{"compound": "Ga dangling bond (backed by three N) with added F near the interface of Al2O3 on Al0.25Ga0.75N(0001)", "system": "interface 1 (Al2O3 on Ga-polar Al0.25Ga0.75N(0001)), 0.8 Å into the Al0.25Ga0.75N", "method": "HSE06", "remark": "one site in one model; shallow levels aren't counted; a lower structure may be missing; the passivant also bonds to other atoms", "lowest-energy charge state over the entire Al0.25Ga0.75N bandgap [e]": 0.00}
{"compound": "Ga dangling bond (backed by three N) with added F near the interface of SiO2 on the polar faces of Al0.25Ga0.75N", "system": "0.5 Å from interface 1 on the Al0.25Ga0.75N side, metal-face Al0.25Ga0.75N(0001) in contact with SiO2", "method": "r2SCAN", "remark": "one site in one model; shallow levels aren't counted; a lower structure may be missing; the passivant doesn't stay bonded at the defect; the defect moves or rebonds away from this site", "lowest-energy charge state over the entire Al0.25Ga0.75N bandgap [e]": 0.00}